rhombohedral MgSrSbCl [R-3m], carriers: holes; HSE06 (remark: or more); hole mass m_h (max. over directions, HSE06 w/o SOC) 50 m₀